Calculated properties

K3Tl3CrBr8 [C2/m] was studied in HSE06 hybrid DFT, where its largest sphere-integrated Cr moment magnitude equals 3.61 Bohr magnetons.